Calculations on amorphous indium gallium oxide with an atomic In:Ga ratio of 1:1 (undefected host, quenched structure no. 8) with r2SCAN ΔSCF (remark: such values missed their lab check; a learned potential made the glass) yield a Δ[E<sub>B</sub>(O 1s) − E<sub>B</sub>(In 3d)] (mean binding energies, relative to crystalline In<sub>2</sub>O<sub>3</sub>) of 0.18 eV and a shift in the mean binding-energy separation (O 1s minus Ga 2p) with respect to crystalline β-Ga<sub>2</sub>O<sub>3</sub> of -0.32 eV.

With LAK ΔSCF on r2SCAN geometries, we obtain for amorphous In-Ga-Zn oxide (In:Ga:Zn = 5:1:6) (defect-free) (remark: such values missed their lab check; a learned potential made the glass) a ΔΔE_B(O 1s − In 3d), atom-averaged, relative to crystalline In<sub>2</sub>O<sub>3</sub>, highest of 7 quenched samples of -0.01 eV, a 1σ variation of the shift in mean ΔBE(O 1s − In 3d) across 7 quenched models of 0.03 eV, a sample-minus-crystalline ZnO shift in the mean O 1s − Zn 2p binding-energy difference, averaged over 7 quenched samples of -0.46 eV, a change in mean BE difference (O 1s minus Zn 2p) relative to crystalline ZnO, lower extreme of 7 quenched samples of -0.58 eV, a ΔΔE_B(O 1s − Zn 2p), atom-averaged, relative to crystalline ZnO, highest of 7 quenched samples of -0.36 eV and a 1σ variation of the shift in mean ΔBE(O 1s − Zn 2p) across 7 quenched models of 0.08 eV.